First-principles data

Within r2SCAN+rVV10, tetragonal La₄GeBi₂ in I-42d is found to have an electronic density of states at the Fermi level N(EF) of 0.65 per eV per atom. Within r²SCAN, La3Al2Si2 in C2/m is found to have a product of resistivity and electron mean free path along the least favourable axis of 34.2 ×10⁻¹⁶ Ω m². Within r²SCAN, orthorhombic SnAl₂MgBa in Imm2 is found to have an average QTAIM atomic volume of Ba of 28.4 Å3, an average QTAIM atomic volume of Mg of 8.3 Å3, an average QTAIM atomic volume of Al of 26.6 Å3 and an average QTAIM atomic volume of Sn of 42.8 Å3. Within r2SCAN+U, Ca3Cu2Ni(PO4)4 in P21 is found to have a shortest P–O bond length of 1.51 Å, a shortest Cu–O bond length of 1.90 Å, a shortest Ni–O bond length of 2.00 Å and a shortest Ca–O bond length of 2.29 Å. hexagonal InPd₂Sr in P6₃/mmc was studied in r²SCAN, where its C11 equals 122 GPa, its C12 equals 57.6 GPa, its C13 equals 20.8 GPa, its C33 equals 55.4 GPa and its C44 equals 17.9 GPa. Within r²SCAN, orthorhombic GaMg₅Ca₆ in Immm is found to have an incompressibility of 28 GPa. Within r²SCAN, hexagonal Mg₁₄SiSb in P-6m2 is found to have a C11 of 76.0 GPa, a C12 of 35.6 GPa, a C13 of 22.7 GPa, a C33 of 85.3 GPa and a C44 of 14.7 GPa. Within r2SCAN+rVV10, monoclinic C₂₀H₁₉Br in Pc is found to have an average QTAIM atomic volume of C of 10.5 Å3, an average QTAIM atomic volume of H of 6.4 Å3 and an average QTAIM atomic volume of Br of 37.0 Å3.